DFT results

rev-vdW-DF2 predicts that SiCl2* → SiCl* + Cl* on Si-terminated Mo3Si(110) with 4.4 Cl nm⁻² preadsorbed (1.35 nm² cell) has a length of the breaking Si-Cl bond in the transition state of 3.26 Å, an imaginary frequency of the transition state (magnitude, rigid slab) of 72 1/cm, a total net Bader charge of the adsorbed species in the TS geometry of -0.56 e and a ZPE correction to E_a,fwd of -0.02 eV.

rev-vdW-DF2 gives the dissociation SiCl4* → SiCl3* + Cl* on the mixed Ni/Si-terminated NiSi(111) surface precovered with 1.9 dmap per nm² (1.54 nm² cell, dmap: 1-dimethylamino-2-propoxide) (remark: the layer has a lower arrangement that the search missed; DFT didn't follow the whole path) a length of the breaking Si-Cl bond in the transition state of 2.10 Å, an imaginary frequency of the transition state (magnitude, rigid slab) of 96 1/cm, a total net Bader charge of the adsorbed species in the TS geometry of -0.26 e and a ZPE correction to E_a,fwd of -0.02 eV.

rev-vdW-DF2 predicts that the elementary step *SiH2Cl2 → *SiH2Cl + *Cl on Si-terminated C54-TiSi2(111) in the presence of 4.4 preadsorbed CH3CH(CH3)O per nm² (1.36 nm² cell) (remark: the layer has a lower arrangement that the search missed; the surface itself rearranges; counts from the reactant's rearranged layer; the top may be too high, as its layer is in a higher form than the reactant's; the search may have missed a lower arrangement of the layer; getting through the layer probably has a higher barrier) has a length of the breaking Si-Cl bond in the transition state of 2.57 Å, an imaginary frequency of the transition state (magnitude, rigid slab) of 47 1/cm, a total net Bader charge of the adsorbed species in the TS geometry of -1.08 e and a ZPE correction to E_a,fwd of -0.06 eV.

rev-vdW-DF2 gives the reaction SiCl4* → SiCl3* + Cl* on Si-terminated TaSi2(10-12) precovered with 6.5 CH3 per nm² (1.53 nm² cell) (remark: the surface itself rearranges; the barrier may be too low, as DFT didn't follow the whole path) a length of the breaking Si-Cl bond in the transition state of 2.53 Å, an imaginary frequency of the transition state (magnitude, rigid slab) of 100 1/cm, a total net Bader charge of the adsorbed species in the TS geometry of -0.63 e and a ZPE correction to E_a,fwd of -0.05 eV.

rev-vdW-DF2 predicts that cyclo[C(CH3)(SiCl3)CHCHCHCH](ads) → cyclo[C(CH3)(SiCl2)CHCHCHCH](ads) + Cl(ads) on Si-terminated ZrSi2(021), axes ordered c < a < b has a length of the breaking Si-Cl bond in the transition state of 2.72 Å, an imaginary frequency of the transition state (magnitude, rigid slab) of 138 1/cm, a total net Bader charge of the adsorbed species in the TS geometry of -1.78 e and a ZPE correction to E_a,fwd of -0.05 eV.

rev-vdW-DF2 predicts that the reaction cyclo[CH(SiCl3)CHCHCHCH]* → cyclo[CH(SiCl2)CHCHCHCH]* + Cl* on Mo/Si-terminated tetragonal MoSi2(110) (remark: the barrier may be far too high, as the path may not begin at the reactant's lowest pose; DFT didn't follow the whole path; the saddle is mainly another motion than the bond's breaking) has a length of the breaking Si-Cl bond in the transition state of 2.12 Å, an imaginary frequency of the transition state (magnitude, rigid slab) of 74 1/cm, a total net Bader charge of the adsorbed species in the TS geometry of -1.19 e and a ZPE correction to E_a,fwd of -0.02 eV.